Relaxed structures from a DFT study of the reaction Ga(CH3)3(g) + H* → Ga(CH3)2* + CH4(g) (exchange with a surface group; the two bonds swap partners) at a surface Sn atom next to Ge on H-covered Ge(001)-2×1

They can include metastable forms and reference structures, such as a clean host or a free molecule. Learned potentials proposed many of the starting structures, and made any amorphous part.

A slab (C3GaGe111H57Sn), relaxed in r2SCAN+rVV10 with the first 64 atoms held:
173
Lattice="16.001 0 0 0 16.001 0 0 0 27.5" pbc="T T F"
H 2 0.829 6
H 6 0.829 6
H 10.001 0.829 6
H 14.001 0.829 6
H 2 3.171 6
H 6 3.171 6
H 10.001 3.171 6
H 14.001 3.171 6
H 2 4.829 6
H 6 4.829 6
H 10.001 4.829 6
H 14.001 4.829 6
H 2 7.171 6
H 6 7.171 6
H 10.001 7.171 6
H 14.001 7.171 6
H 2 8.83 6
H 6 8.83 6
H 10.001 8.83 6
H 14.001 8.83 6
H 2 11.172 6
H 6 11.172 6
H 10.001 11.172 6
H 14.001 11.172 6
H 2 12.83 6
H 6 12.83 6
H 10.001 12.83 6
H 14.001 12.83 6
H 2 15.172 6
H 6 15.172 6
H 10.001 15.172 6
H 14.001 15.172 6
Ge 2 2 7
Ge 6 2 7
Ge 10.001 2 7
Ge 14.001 2 7
Ge 2 6 7
Ge 6 6 7
Ge 10.001 6 7
Ge 14.001 6 7
Ge 2 10.001 7
Ge 6 10.001 7
Ge 10.001 10.001 7
Ge 14.001 10.001 7
Ge 2 14.001 7
Ge 6 14.001 7
Ge 10.001 14.001 7
Ge 14.001 14.001 7
Ge 0 2 8.414
Ge 4 2 8.414
Ge 8.001 2 8.414
Ge 12.001 2 8.414
Ge 0 6 8.414
Ge 4 6 8.414
Ge 8.001 6 8.414
Ge 12.001 6 8.414
Ge 0 10.001 8.414
Ge 4 10.001 8.414
Ge 8.001 10.001 8.414
Ge 12.001 10.001 8.414
Ge 0 14.001 8.414
Ge 4 14.001 8.414
Ge 8.001 14.001 8.414
Ge 12.001 14.001 8.414
Ge 4.032 0 9.821
Ge 7.968 0 9.822
Ge 12.036 0 9.817
Ge 15.973 0 9.82
Ge 4.03 3.999 9.82
Ge 7.971 4.002 9.827
Ge 12.029 4 9.822
Ge 15.973 3.998 9.817
Ge 4.034 8 9.828
Ge 7.967 8.001 9.828
Ge 12.024 8 9.829
Ge 15.969 8.001 9.821
Ge 4.03 12.002 9.82
Ge 7.971 11.999 9.827
Ge 12.029 12 9.822
Ge 15.974 12.003 9.817
Ge 2.002 0 11.148
Ge 10.005 0 11.139
Ge 2 3.999 11.147
Ge 2 12.002 11.148
Ge 10.002 4.009 11.159
Ge 1.999 8.001 11.151
Ge 9.991 8 11.167
Ge 10.002 11.993 11.159
Ge 5.999 0 11.32
Ge 14.004 0 11.313
Ge 5.995 3.996 11.319
Ge 14.005 3.992 11.305
Ge 6.003 8 11.335
Ge 14 8 11.317
Ge 5.995 12.005 11.319
Ge 14.005 12.009 11.305
Ge 2.002 1.999 12.511
Ge 10.006 1.996 12.505
Ge 1.997 5.998 12.51
Ge 9.992 6.005 12.543
Ge 1.998 10.003 12.511
Ge 9.993 9.996 12.543
Ge 2.002 14.001 12.511
Ge 10.006 14.005 12.506
Ge 5.998 1.998 12.785
Ge 14.006 1.997 12.773
Ge 5.98 5.989 12.79
Ge 14.008 5.985 12.761
Ge 5.98 10.012 12.79
Ge 14.009 10.015 12.761
Ge 5.998 14.003 12.785
Ge 14.006 14.003 12.773
Ge 0.118 1.999 14.067
Ge 3.879 2.001 14.075
Ge 8.124 1.977 14.062
Ge 11.891 1.994 14.062
Ge 8.087 5.914 14.091
Ge 0.11 5.993 14.06
Ge 3.865 5.998 14.086
Ge 11.911 5.986 14.066
Ge 0.11 10.008 14.061
Ge 3.866 10.002 14.086
Ge 11.911 10.015 14.066
Ge 8.087 10.088 14.09
Ge 0.118 14.002 14.067
Ge 3.879 13.999 14.075
Ge 8.124 14.025 14.063
Ge 11.891 14.006 14.062
Ge 0.75 0 15.33
Ge 3.245 0 15.333
Ge 8.764 0.001 15.332
Ge 11.258 0 15.33
Ge 8.77 3.942 15.341
Ge 0.744 3.998 15.33
Ge 3.238 3.995 15.342
Ge 11.264 3.989 15.33
Ge 0.723 8 15.313
Ge 3.212 8 15.335
Ge 0.744 12.003 15.33
Ge 3.239 12.005 15.343
Ge 11.264 12.012 15.331
Ge 8.769 12.059 15.341
Ge 11.453 8.001 15.366
Sn 8.797 8.001 15.49
H 5.796 6.29 16.514
H 5.804 9.724 16.526
H 0.21 -0.001 16.77
H 3.778 0 16.776
H 8.222 0 16.771
H 11.799 0 16.77
H 8.245 3.937 16.785
H 0.197 3.998 16.767
H 3.769 3.988 16.784
H 11.8 3.984 16.772
H 0.182 8 16.753
H 3.701 8 16.787
H 12.109 8.001 16.756
H 0.197 12.001 16.768
H 3.769 12.013 16.785
H 11.8 12.018 16.772
H 8.243 12.062 16.785
H 8.335 8.002 17.183
C 5.948 6.286 17.597
C 5.946 9.716 17.61
H 6.604 5.451 17.849
H 6.596 10.551 17.878
H 4.973 6.091 18.055
H 4.967 9.901 18.062
Ga 6.67 7.999 18.266
C 7.722 7.992 19.931
H 8.355 7.108 20.011
H 8.348 8.881 20.022
H 7.035 7.984 20.783

A slab (C3GaGe111H57Sn), relaxed in r2SCAN+rVV10 with the first 64 atoms held:
173
Lattice="16.001 0 0 0 16.001 0 0 0 27.5" pbc="T T F"
H 2 0.829 6
H 6 0.829 6
H 10.001 0.829 6
H 14.001 0.829 6
H 2 3.171 6
H 6 3.171 6
H 10.001 3.171 6
H 14.001 3.171 6
H 2 4.829 6
H 6 4.829 6
H 10.001 4.829 6
H 14.001 4.829 6
H 2 7.171 6
H 6 7.171 6
H 10.001 7.171 6
H 14.001 7.171 6
H 2 8.83 6
H 6 8.83 6
H 10.001 8.83 6
H 14.001 8.83 6
H 2 11.172 6
H 6 11.172 6
H 10.001 11.172 6
H 14.001 11.172 6
H 2 12.83 6
H 6 12.83 6
H 10.001 12.83 6
H 14.001 12.83 6
H 2 15.172 6
H 6 15.172 6
H 10.001 15.172 6
H 14.001 15.172 6
Ge 2 2 7
Ge 6 2 7
Ge 10.001 2 7
Ge 14.001 2 7
Ge 2 6 7
Ge 6 6 7
Ge 10.001 6 7
Ge 14.001 6 7
Ge 2 10.001 7
Ge 6 10.001 7
Ge 10.001 10.001 7
Ge 14.001 10.001 7
Ge 2 14.001 7
Ge 6 14.001 7
Ge 10.001 14.001 7
Ge 14.001 14.001 7
Ge 0 2 8.414
Ge 4 2 8.414
Ge 8.001 2 8.414
Ge 12.001 2 8.414
Ge 0 6 8.414
Ge 4 6 8.414
Ge 8.001 6 8.414
Ge 12.001 6 8.414
Ge 0 10.001 8.414
Ge 4 10.001 8.414
Ge 8.001 10.001 8.414
Ge 12.001 10.001 8.414
Ge 0 14.001 8.414
Ge 4 14.001 8.414
Ge 8.001 14.001 8.414
Ge 12.001 14.001 8.414
Ge 4.031 0 9.82
Ge 7.968 0 9.821
Ge 12.038 0.001 9.817
Ge 15.972 0 9.821
Ge 4.026 3.997 9.817
Ge 7.973 4.001 9.824
Ge 12.033 4 9.821
Ge 15.971 3.999 9.819
Ge 4.032 8.002 9.826
Ge 7.968 8.002 9.827
Ge 12.026 8.002 9.83
Ge 15.968 8.001 9.824
Ge 4.028 12.002 9.82
Ge 7.972 11.999 9.827
Ge 12.031 11.999 9.824
Ge 15.972 12.001 9.822
Ge 2.001 -0.001 11.149
Ge 10.006 0.003 11.136
Ge 1.999 3.998 11.148
Ge 10.006 4.006 11.154
Ge 1.999 8.002 11.152
Ge 9.993 8.005 11.166
Ge 2 11.999 11.151
Ge 10.004 11.991 11.161
Ge 5.997 -0.001 11.316
Ge 14.004 0.001 11.316
Ge 5.993 3.99 11.306
Ge 14.004 3.996 11.314
Ge 6.003 8.005 11.33
Ge 13.999 8.002 11.324
Ge 5.995 12.007 11.314
Ge 14.004 12.003 11.316
Ge 2.001 1.999 12.512
Ge 10.005 1.997 12.505
Ge 1.996 5.999 12.51
Ge 10.001 6.003 12.53
Ge 2.002 10.001 12.519
Ge 9.994 9.997 12.55
Ge 2.002 14 12.513
Ge 10.009 14.008 12.499
Ge 5.998 1.997 12.779
Ge 14.004 1.999 12.779
Ge 5.978 5.983 12.765
Ge 14.005 5.992 12.776
Ge 5.983 10.018 12.785
Ge 14.004 10.008 12.782
Ge 5.997 14.004 12.78
Ge 14.006 14.004 12.777
Ge 8.083 5.908 14.048
Ge 8.125 14.027 14.049
Ge 0.119 1.999 14.071
Ge 3.882 1.998 14.072
Ge 8.12 1.976 14.06
Ge 11.886 1.997 14.066
Ge 0.117 5.998 14.071
Ge 3.874 5.996 14.07
Ge 11.899 5.994 14.079
Ge 0.118 10.003 14.074
Ge 3.877 10.005 14.09
Ge 11.899 10.009 14.09
Ge 8.084 10.094 14.091
Ge 0.119 14.001 14.07
Ge 3.882 13.998 14.075
Ge 11.889 14.007 14.061
Ge 0.752 -0.001 15.332
Ge 3.248 -0.002 15.333
Ge 11.253 0 15.329
Ge 0.751 3.998 15.333
Ge 3.245 3.997 15.333
Ge 8.755 3.951 15.328
Ge 11.25 3.991 15.333
Ge 0.75 7.999 15.331
Ge 3.247 7.995 15.336
Ge 0.749 12.004 15.335
Ge 3.243 12.006 15.348
Ge 11.258 12.02 15.338
Ge 8.763 12.073 15.34
Ge 8.759 15.999 15.326
Ge 11.407 7.997 15.395
Sn 8.742 7.982 15.478
H 6.257 10.211 16.653
H 0.215 -0.001 16.773
H 3.783 0.001 16.775
H 11.791 0 16.77
H 0.213 3.998 16.774
H 3.782 4 16.775
H 8.209 3.974 16.766
H 11.778 3.985 16.778
H 0.214 7.995 16.773
H 3.777 7.973 16.779
H 12.055 7.99 16.788
H 0.206 12.006 16.773
H 3.771 12.014 16.789
H 11.795 12.04 16.778
H 8.223 12.104 16.774
H 8.213 15.995 16.764
H 8.077 7.855 17.097
H 9.847 10.303 17.645
C 6.173 10.151 17.743
H 5.22 9.675 17.98
H 6.142 11.179 18.113
Ga 7.686 9.175 18.564
C 9.488 9.984 18.627
H 10.22 9.288 19.042
H 9.478 10.879 19.257
H 6.45 7.07 19.413
C 7.281 7.676 19.777
H 8.146 7.03 19.933
H 6.99 8.081 20.751

A slab (C3GaGe111H57Sn), relaxed in r2SCAN+rVV10 with the first 64 atoms held:
173
Lattice="16.001 0 0 0 16.001 0 0 0 27.5" pbc="T T F"
H 2 0.829 6
H 6 0.829 6
H 10.001 0.829 6
H 14.001 0.829 6
H 2 3.171 6
H 6 3.171 6
H 10.001 3.171 6
H 14.001 3.171 6
H 2 4.829 6
H 6 4.829 6
H 10.001 4.829 6
H 14.001 4.829 6
H 2 7.171 6
H 6 7.171 6
H 10.001 7.171 6
H 14.001 7.171 6
H 2 8.83 6
H 6 8.83 6
H 10.001 8.83 6
H 14.001 8.83 6
H 2 11.172 6
H 6 11.172 6
H 10.001 11.172 6
H 14.001 11.172 6
H 2 12.83 6
H 6 12.83 6
H 10.001 12.83 6
H 14.001 12.83 6
H 2 15.172 6
H 6 15.172 6
H 10.001 15.172 6
H 14.001 15.172 6
Ge 2 2 7
Ge 6 2 7
Ge 10.001 2 7
Ge 14.001 2 7
Ge 2 6 7
Ge 6 6 7
Ge 10.001 6 7
Ge 14.001 6 7
Ge 2 10.001 7
Ge 6 10.001 7
Ge 10.001 10.001 7
Ge 14.001 10.001 7
Ge 2 14.001 7
Ge 6 14.001 7
Ge 10.001 14.001 7
Ge 14.001 14.001 7
Ge 0 2 8.414
Ge 4 2 8.414
Ge 8.001 2 8.414
Ge 12.001 2 8.414
Ge 0 6 8.414
Ge 4 6 8.414
Ge 8.001 6 8.414
Ge 12.001 6 8.414
Ge 0 10.001 8.414
Ge 4 10.001 8.414
Ge 8.001 10.001 8.414
Ge 12.001 10.001 8.414
Ge 0 14.001 8.414
Ge 4 14.001 8.414
Ge 8.001 14.001 8.414
Ge 12.001 14.001 8.414
Ge 4.031 0 9.821
Ge 7.969 0 9.821
Ge 12.037 0 9.818
Ge 15.971 0 9.822
Ge 4.027 3.998 9.818
Ge 7.973 4.002 9.825
Ge 12.032 4.001 9.823
Ge 15.971 3.999 9.82
Ge 4.032 8 9.826
Ge 7.969 8.001 9.826
Ge 12.026 8 9.83
Ge 15.967 8.001 9.824
Ge 4.028 12.003 9.819
Ge 7.973 12 9.824
Ge 12.032 12 9.823
Ge 15.972 12.002 9.82
Ge 2.001 0 11.149
Ge 10.006 0 11.14
Ge 1.999 3.999 11.149
Ge 1.999 12.001 11.149
Ge 10.004 4.007 11.157
Ge 1.998 8 11.15
Ge 9.993 8.001 11.167
Ge 10.004 11.994 11.157
Ge 5.998 0 11.316
Ge 14.003 0 11.319
Ge 5.995 3.992 11.31
Ge 14.005 3.996 11.315
Ge 6.003 8.001 11.327
Ge 13.998 8 11.325
Ge 5.995 12.009 11.31
Ge 14.005 12.005 11.314
Ge 2.001 2 12.513
Ge 10.007 1.996 12.505
Ge 1.997 5.999 12.512
Ge 9.997 6.002 12.539
Ge 1.997 10.001 12.512
Ge 9.996 9.999 12.539
Ge 2.001 14.001 12.513
Ge 10.006 14.005 12.505
Ge 5.999 1.996 12.779
Ge 14.003 1.999 12.781
Ge 5.983 5.985 12.773
Ge 14.005 5.99 12.778
Ge 5.983 10.016 12.774
Ge 14.005 10.011 12.777
Ge 5.999 14.004 12.78
Ge 14.003 14.002 12.781
Ge 0.119 2 14.072
Ge 3.882 1.999 14.073
Ge 8.122 1.977 14.057
Ge 11.885 1.999 14.07
Ge 8.085 5.912 14.071
Ge 0.117 5.998 14.073
Ge 3.876 5.997 14.073
Ge 11.899 5.988 14.082
Ge 0.117 10.003 14.073
Ge 3.876 10.003 14.074
Ge 11.899 10.012 14.081
Ge 8.085 10.089 14.073
Ge 0.118 14.002 14.072
Ge 3.882 14.001 14.073
Ge 8.122 14.025 14.058
Ge 11.885 14.002 14.069
Ge 0.752 0 15.333
Ge 3.248 0 15.334
Ge 8.758 0.001 15.329
Ge 11.252 0 15.332
Ge 8.753 3.945 15.337
Ge 0.751 3.998 15.335
Ge 3.246 3.997 15.336
Ge 11.249 3.989 15.346
Ge 0.751 8 15.332
Ge 3.249 8 15.334
Ge 0.75 12.002 15.335
Ge 3.245 12.003 15.337
Ge 11.251 12.012 15.346
Ge 8.755 12.057 15.338
Ge 11.419 8.001 15.384
Sn 8.754 8 15.486
H 0.216 -0.001 16.775
H 3.784 0 16.776
H 8.212 0.001 16.767
H 11.789 0 16.774
H 8.193 3.945 16.768
H 0.213 3.997 16.776
H 3.786 4.001 16.776
H 11.784 3.977 16.787
H 0.216 8 16.774
H 3.788 8 16.774
H 12.093 8.003 16.762
H 0.21 12.002 16.775
H 3.784 12.001 16.777
H 11.788 12.025 16.786
H 8.194 12.057 16.768
H 8.055 7.995 17.095
H 10.778 6.356 18.127
H 10.712 9.69 18.077
H 9.269 5.482 18.451
H 9.21 10.534 18.498
C 9.912 6.298 18.788
C 9.879 9.719 18.783
Ga 8.92 8 18.92
H 6.525 8.85 19.406
H 6.561 7.077 19.451
C 7.113 7.983 19.709
H 10.282 6.026 19.781
H 10.298 9.973 19.762
H 7.206 8.013 20.799

A slab (C2GaGe111H53Sn), relaxed in r2SCAN+rVV10 with the first 64 atoms held:
168
Lattice="16.001 0 0 0 16.001 0 0 0 27.5" pbc="T T F"
H 2 0.829 6
H 6 0.829 6
H 10.001 0.829 6
H 14.001 0.829 6
H 2 3.171 6
H 6 3.171 6
H 10.001 3.171 6
H 14.001 3.171 6
H 2 4.829 6
H 6 4.829 6
H 10.001 4.829 6
H 14.001 4.829 6
H 2 7.171 6
H 6 7.171 6
H 10.001 7.171 6
H 14.001 7.171 6
H 2 8.83 6
H 6 8.83 6
H 10.001 8.83 6
H 14.001 8.83 6
H 2 11.172 6
H 6 11.172 6
H 10.001 11.172 6
H 14.001 11.172 6
H 2 12.83 6
H 6 12.83 6
H 10.001 12.83 6
H 14.001 12.83 6
H 2 15.172 6
H 6 15.172 6
H 10.001 15.172 6
H 14.001 15.172 6
Ge 2 2 7
Ge 6 2 7
Ge 10.001 2 7
Ge 14.001 2 7
Ge 2 6 7
Ge 6 6 7
Ge 10.001 6 7
Ge 14.001 6 7
Ge 2 10.001 7
Ge 6 10.001 7
Ge 10.001 10.001 7
Ge 14.001 10.001 7
Ge 2 14.001 7
Ge 6 14.001 7
Ge 10.001 14.001 7
Ge 14.001 14.001 7
Ge 0 2 8.414
Ge 4 2 8.414
Ge 8.001 2 8.414
Ge 12.001 2 8.414
Ge 0 6 8.414
Ge 4 6 8.414
Ge 8.001 6 8.414
Ge 12.001 6 8.414
Ge 0 10.001 8.414
Ge 4 10.001 8.414
Ge 8.001 10.001 8.414
Ge 12.001 10.001 8.414
Ge 0 14.001 8.414
Ge 4 14.001 8.414
Ge 8.001 14.001 8.414
Ge 12.001 14.001 8.414
Ge 4.03 0 9.82
Ge 7.969 0 9.82
Ge 12.035 0 9.819
Ge 15.969 0 9.822
Ge 4.029 3.998 9.818
Ge 7.974 4.001 9.824
Ge 12.032 4 9.823
Ge 15.969 4.001 9.823
Ge 4.034 8 9.823
Ge 7.969 8.001 9.824
Ge 12.028 8 9.826
Ge 15.968 8.001 9.825
Ge 4.029 12.003 9.818
Ge 7.974 12 9.824
Ge 12.032 12 9.823
Ge 15.969 12 9.823
Ge 2 0 11.148
Ge 10.004 0 11.141
Ge 2 4 11.149
Ge 2.001 8.001 11.15
Ge 2 12.001 11.149
Ge 10.005 4.008 11.157
Ge 9.998 8.001 11.156
Ge 10.006 11.993 11.157
Ge 5.997 0 11.314
Ge 14.001 0 11.32
Ge 5.996 3.994 11.308
Ge 14 4.001 11.322
Ge 6.001 8.001 11.323
Ge 13.998 8 11.325
Ge 5.996 12.007 11.308
Ge 14 12 11.322
Ge 2 2 12.512
Ge 10.002 1.997 12.506
Ge 2.001 6 12.514
Ge 9.997 6.008 12.529
Ge 2.001 10.001 12.514
Ge 9.997 9.993 12.529
Ge 2 14.001 12.512
Ge 10.003 14.004 12.506
Ge 6.001 1.997 12.775
Ge 14 2 12.782
Ge 6.002 5.985 12.769
Ge 13.996 6.001 12.789
Ge 6.002 10.016 12.769
Ge 13.996 10 12.789
Ge 6.001 14.004 12.775
Ge 14 14.001 12.782
Ge 0.118 2 14.071
Ge 3.885 1.998 14.069
Ge 8.118 1.982 14.06
Ge 11.881 1.998 14.07
Ge 0.12 6 14.075
Ge 3.891 5.992 14.066
Ge 8.102 5.973 14.064
Ge 11.879 6.004 14.091
Ge 0.12 10.001 14.075
Ge 3.891 10.009 14.067
Ge 8.102 10.029 14.064
Ge 11.878 9.997 14.091
Ge 0.118 14.002 14.071
Ge 3.885 14.003 14.069
Ge 8.118 14.019 14.06
Ge 11.881 14.002 14.07
Ge 0.754 0 15.332
Ge 3.249 0 15.331
Ge 8.752 0 15.328
Ge 11.247 0 15.332
Ge 0.754 3.999 15.333
Ge 3.249 3.997 15.332
Ge 8.738 3.975 15.309
Ge 11.235 3.993 15.332
Ge 0.762 8.001 15.336
Ge 3.263 8 15.32
Ge 0.754 12.003 15.333
Ge 3.249 12.004 15.332
Ge 8.738 12.026 15.309
Ge 11.234 12.008 15.332
Ge 11.339 8.001 15.411
Sn 8.655 8.001 15.64
H 0.219 -0.001 16.775
H 3.785 0.001 16.774
H 8.21 -0.001 16.768
H 11.782 0.001 16.775
H 0.221 3.997 16.777
H 3.784 3.997 16.776
H 8.205 3.974 16.754
H 11.761 3.984 16.779
H 0.242 8 16.784
H 3.812 8.001 16.765
H 12.041 8.001 16.781
H 0.221 12.002 16.777
H 3.784 12.006 16.776
H 8.205 12.026 16.754
H 11.761 12.018 16.778
H 5.95 5.657 17.279
H 5.959 10.353 17.267
Ga 6.872 8.003 17.582
C 6.209 9.754 18.146
C 6.208 6.256 18.155
H 6.988 5.717 18.696
H 6.988 10.291 18.691
H 5.327 6.351 18.791
H 5.325 9.663 18.778
